| compound | system | theory | reaction entropy at 298 K and 1 bar [J/(mol K)] | zero-point contribution to the reaction enthalpy [kJ/mol] |
|---|---|---|---|---|
| gas-phase reaction between RhH(CO)$_{4}$ and atomic O yielding Rh(CO)$_{4}$ and OH by abstraction | - | ωB97X-D3(BJ) | 28.5 | -2.0 |
| gas-phase insertion pathway from MoOCl$_{4}$ + GeH$_{2}$ to MoO(GeH$_{2}$Cl)Cl$_{3}$ | - | ωB97X-D3(BJ) | -143.6 | 15.3 |
| gas-phase silylation Cu(dmap)2 + Si2H6 → Cu(SiH3)(dmap) + SiH3OCH(CH2N(CH3)2)(CH3) | dmap: 1-dimethylamino-2-propoxide | ωB97X-D3(BJ) | 46.1 | 3.8 |
| reaction of SnH$_{3}$(CH$_{3}$) with H$_{2}$ to form SnH$_{4}$ and CH$_{4}$ in the gas phase | - | ωB97X-D3(BJ) | 0.9 | 12.3 |
| homogeneous gas-phase protolytic reaction between W(OH)Cl4 and H2O producing W(OH)2Cl3 and HCl | - | ωB97X-D3(BJ) | -6.9 | -5.8 |
| addition OsO$_{4}$(g) + BCl$_{3}$(g) → OsO$_{3}$(BCl$_{2}$O)Cl(g) | - | ωB97X-D3(BJ) | -139.8 | 5.4 |
| the gas-phase ligand exchange Ti(CH3)Cl3 + Al(N(CH3)2)3 → Ti(N(CH3)2)(CH3)Cl2 + Al(N(CH3)2)2Cl | - | ωB97X-D3(BJ) | 31.8 | 0.6 |
| the gas-phase protolysis Hf(N(CH3)2)4 + H2O2 → Hf(N(CH3)2)3(OOH) + HN(CH3)2 | - | ωB97X-D3(BJ) | 2.5 | 7.1 |